Calculations on a Vac_V^× center in trigonal MoVS3Se (P3m1) (24-atom cell, from the pure elements) with PBE+D3(BJ) yield a defect formation energy of 5.39 eV.

Calculations on the (010) monoclinic InGaAlBSb4 surface (Cm) (6.4 Å film) with DFT-PBE yield an ionization energy of 4.78 eV.

Calculations on a 2D sheet of SnGeSe2 with hybrid DFT (HSE06) (remark: doubtful) yield an electron affinity of 3.04 eV.

With DFT (r2SCAN), we obtain for the (001) tetragonal Li4PH surface (I41/a) (6.0 Å film) a surface energy of 0.73 J/m2.

With DFT (LDA), we obtain for the (110) CsCl-type YIr surface (19.1 Å film) a work function of 3.51 eV.

With DFT-PBEsol, we obtain for the (100) orthorhombic LiGaO2 surface (Pna21) (8.1 Å film) a mean distance to the nearest neighbour of 1.807 Å, a distance between the film's outermost nuclei of 6.292 Å and a shortest distance between two atoms of 1.761 Å.

Calculations on a Br_Se center in tetragonal Ni2TlSe2 (I4/mmm) (1 in 10) with DFT-PBEsol yield a mean distance from the doped site to its 4 nearest neighbours of 3.238 Å and a change in volume per atom of 3.538 %.

With DFT (LDA), we obtain for the (010) monoclinic ZnTiMoO6 surface (Cm) (3.7 Å film) a surface energy of 0.68 J/m2.